DFT results

Compound  Space group  Case  Functional  Remark  Result  experimental value
Cd2V2O7  C2/m  (110) surface, 5.4 Å film  DFT-PBE  -  electron affinity 4.66 eV  -
α-V2O5  -  2D form, N = 2 layers  DFT (LDA)  -  ionization energy 9.10 eV  -
GaBAs2  P-4m2  Te_{B}, on 1 of 8 sublattice sites  PBE+D3  doubtful: the moment doesn't fit the electron count, so bands are partly filled on this k-mesh  net spin moment of the cell 0.757 μB; largest spin moment on one atom 0.110 μB  -
γ-HAlO2  Cmc21  2D form, 1L nanosheet  MACE-MPA-0+D3(BJ) (machine-learned potential)  -  formation energy -2.44 eV/atom  -
Mg3NiF8  P2/m  neutral F vacancy (site 1 of 4), 24-atom cell  DFT-PBEsol  -  mean outward shift of the defect site's first shell of neighbours 0.187 Å; largest shift of a host atom 0.376 Å  -
CeAgSb2  P4/nmm  (100) surface, 4.4 Å film  DFT-PBEsol  -  density of states within about 0.2 eV of the Fermi level 1.888 states/eV per atom; largest spin moment on one atom 0.834 μB  -
wurtzite InAs  P63mc  -  SevenNet-l3i5 (machine-learned potential)  -  formation energy -0.24 eV/atom  InAs (F-43m): formation enthalpy -58.6 kJ/mol (298 K)
CuPt-ordered InGaP2  R3m  -  DFT-PBE  -  computed widest gap near the Fermi level 0.551 eV; computed gap between filled and empty levels 0.551 eV  band gap 1.8 eV (CuPt-ordered, 298 K, spontaneously ordered sample, approximate value)